Compound & Symmetry & System & Method & Remark & Result \\
\hline
HfAu$_{6}$In & C2/m & - & r²SCAN & - & volume per atom 18 Å³/atom \\
Y3RhZn8 & R3m & - & r²SCAN & - & modulus of rigidity (G) 39.8 GPa; Young modulus 103 GPa; Poisson's ratio 0.29; mass per unit volume 7.10 g/cm^3; B 78.6 GPa; universal elastic anisotropy index 0.31 \\
Ba$_{3}$LaY$_{2}$Cu$_{6}$O$_{14}$ & Fmm2 & - & r²SCAN & - & Ba-5d N(E$_{F}$) per eV per Ba atom 0.008; La-5d N(E$_{F}$) per eV per La atom 0.013; La-4f N(E$_{F}$) per eV per La atom 0.004; Y-4d N(E$_{F}$) per eV per Y atom 0.002; Cu-3d N(E$_{F}$) per eV per Cu atom 0.11; O-2p N(E$_{F}$) per eV per O atom 0.051 \\
La$_{3}$Sc$_{2}$Ge$_{3}$ & P6$_{3}$/mcm & - & r²SCAN & - & La-5d N(E$_{F}$) per eV per La atom 0.60; La-4f N(E$_{F}$) per eV per La atom 0.052; Sc-3d N(E$_{F}$) per eV per Sc atom 1.10; Ge-4s N(E$_{F}$) per eV per Ge atom 0.006; Ge-4p N(E$_{F}$) per eV per Ge atom 0.10 \\
HfMo3Fe8 & P3m1 & - & r²SCAN & - & avg. Bader charge (Hf) 1.50 e; avg. Bader charge (Mo) 0.19 e; avg. Bader charge (Fe) -0.26 e \\
Fr$_{3}$Fe$_{2}$Br$_{8}$ & Cm & - & r²SCAN+U+rVV10 & - & heat of formation -1.3 eV atom⁻¹ \\
MgFeCrO$_{4}$ & P4$_{1}$22 & - & r²SCAN+U & - & bulk elastic modulus 192 GPa \\
La$_{3}$Fe$_{4}$Ga$_{4}$ & I$\bar{4}$3m & - & r²SCAN & - & lanthanum electric field gradient (V$_{zz}$) -19.0 ×10²¹ V/m²; η$_{Q}$(La) 0.11; modulus of the lanthanum nuclear quadrupole coupling e²Qq/h 94.8 MHz; highest pure quadrupole resonance frequency of lanthanum 20.3 MHz; iron electric field gradient (V$_{zz}$) -4.40 ×10²¹ V/m²; η$_{Q}$(Fe) 0.63 \\
WRuIr$_{2}$ & Cmcm & 99Ru Mössbauer spectrum & r²SCAN & - & Ru isomer shift δ (vs. Ru metal) -0.11 mm/s; Mössbauer quadrupole coupling of ruthenium -0.33 mm/s; ruthenium electric field gradient (V$_{zz}$) -4.26 ×10²¹ V/m²; η$_{Q}$(Ru) 0.21 \\
C$_{15}$H$_{7}$FO$_{2}$ & P$\bar{1}$ & - & r²SCAN with spin–orbit coupling & - & spin-orbit-induced spin splitting in the valence band 0.00 meV; k-linear spin-splitting coefficient of the valence band 0.00 eV Å; spin splitting Δ$_{CB}$ 0.00 meV; conduction band spin splitting parameter α$_{c}$ 0.00 eV Å \\
DyMo$_{2}$SbO$_{9}$ & C2/c & - & r²SCAN shifted to the HSE06 gap & - & static index of refraction (electronic only) 2.04; optical dielectric constant 4.18; real part of the complex refractive index at 589 nm 2.10; long-wavelength birefringence 0.035; optical birefringence at 589 nm 0.041; V-number 24 \\
SrMgCdBr$_{6}$ & P$\bar{3}$1c & - & r²SCAN+rVV10 & - & heat of formation -1.7 eV atom⁻¹ \\
Mo$_{3}$N$_{2}$ & R$\bar{3}$m & - & r²SCAN & - & modulus of rigidity (G) 155 GPa; Young modulus 404 GPa; Poisson's ratio 0.30; mass per unit volume 9.36 g/cm^3; B 339 GPa; universal elastic anisotropy index 0.37 \\
Sr$_{4}$IrO$_{6}$ & R$\bar{3}$c & - & r²SCAN & - & electron mass m* in the basal (ab) plane 4.1 mₑ; m$_{e}$* along c 10 mₑ \\
C$_{4}$H$_{2}$BrIN$_{2}$ & Pnma & - & r²SCAN+rVV10 & - & iodine electric field gradient (V$_{zz}$) 109 ×10²¹ V/m²; η$_{Q}$(I) 0.15; modulus of the iodine nuclear quadrupole coupling e²Qq/h 1807 MHz; highest pure quadrupole resonance frequency of iodine 540 MHz; bromine electric field gradient (V$_{zz}$) 77.6 ×10²¹ V/m²; η$_{Q}$(Br) 0.04 \\
Ca$_{3}$SiO$_{4}$Cl$_{2}$ & P2$_{1}$/c & - & r²SCAN with spin–orbit coupling & - & spin-orbit-induced spin splitting in the valence band 0.00 meV; k-linear spin-splitting coefficient of the valence band 0.00 eV Å; spin splitting Δ$_{CB}$ 0.00 meV; conduction band spin splitting parameter α$_{c}$ 0.00 eV Å \\
K$_{2}$Na$_{3}$P$_{3}$O$_{10}$ & C2/c & - & r²SCAN & - & electron effective mass for density of states calculations 0.56 mₑ; effective density of states in the conduction band at 300 K 1.1e+19 per cm³; energy difference between the first and second conduction bands 0.22 eV; m$_{h}$ 3.2 mₑ; valence-band density-of-states effective mass 4.5 mₑ; 300 K effective density of valence-band states N$_{V}$ 2.4e+20 per cm³ \\
Ba3Rh2Ga9 & Immm & - & r²SCAN & - & N(E$_{F}$) 0.35 per eV per atom \\
KTl2BiCl6 & R3 & - & r²SCAN+rVV10 & - & volume per atom 32 Å³/atom \\
LaEuPd$_{4}$P$_{4}$ & P4/mmm & - & r²SCAN & - & lanthanum 5d occupation number per atom 2.2; E$_{F}$-referenced center of mass of the occupied La 5d partial DOS -3.30 eV; lanthanum 4f occupation number per atom 0.2; E$_{F}$-referenced center of mass of the occupied La 4f partial DOS -2.29 eV; europium 5d occupation number per atom 1.8; europium 4f occupation number per atom 6.8 \\
BaPmAgTe$_{3}$ & Cmcm & - & r²SCAN+rVV10 & - & barycentre of the filled part of the Te 5s band referenced to the valence band edge E$_{v}$ -10.67 eV; tellurium 5p occupation number per atom 4.9; barycentre of the filled part of the Te 5p band referenced to the valence band edge E$_{v}$ -2.16 eV \\
BaMg$_{2}$PdAl & P4/mmm & - & r²SCAN & - & local magnetic moment on Ba 0.18 μ_B; local magnetic moment on Pd 0.10 μ_B \\
TaNi$_{4}$Zn$_{5}$ & P4/mmm & - & r²SCAN & - & imaginary part of the interband dielectric function at 3 eV 10; imaginary part of the interband dielectric function at 5 eV 8.2 \\
Cu$_{5}$AgAl$_{6}$ & P2/m & - & r²SCAN & - & heat of formation -0.1 eV atom⁻¹ \\
W$_{3}$MoTe$_{2}$Se$_{6}$ & P3m1 & - & r²SCAN+rVV10 & - & volume per atom 22 Å³/atom \\
LaAuPb & P63/mmc & - & r²SCAN & - & ⟨V$_{Bader}$⟩(La) 24.0 Å^3; ⟨V$_{Bader}$⟩(Au) 28.6 Å^3; ⟨V$_{Bader}$⟩(Pb) 30.8 Å^3 \\
Ta$_{2}$Se$_{9}$ & P$\bar{1}$ & - & r²SCAN with spin–orbit coupling & - & spin-orbit-induced spin splitting in the valence band 0.00 meV; k-linear spin-splitting coefficient of the valence band 0.00 eV Å; spin splitting Δ$_{CB}$ 0.00 meV; conduction band spin splitting parameter α$_{c}$ 0.00 eV Å \\
NaLaCdBr$_{6}$ & P$\bar{3}$1c & - & r²SCAN+rVV10 & - & volume per atom 32 Å³/atom \\
AgBi$_{5}$Te$_{8}$ & F$\bar{4}$3m & - & r²SCAN+rVV10 & - & bulk elastic modulus 42 GPa \\
V$_{3}$MoMn$_{2}$ & P4/mmm & - & r²SCAN & may be wrong, to judge by measurements & average spin moment per Mn atom including induced moments 2.59 μ_B \\
Cs6PtCl2 & Pnnm & - & r²SCAN+rVV10 & - & ⟨V$_{Bader}$⟩(Cs) 63.3 Å^3; ⟨V$_{Bader}$⟩(Pt) 53.3 Å^3; ⟨V$_{Bader}$⟩(Cl) 42.0 Å^3 \\
TiMoAs4 & Cm & - & r²SCAN & - & elastic constant C$_{44}$ 115 GPa; elastic constant C$_{55}$ 89.9 GPa; elastic constant C$_{66}$ 84.9 GPa; elastic constant C$_{15}$ 4.8 GPa; elastic constant C$_{25}$ 14.3 GPa; elastic constant C$_{35}$ -10.9 GPa \\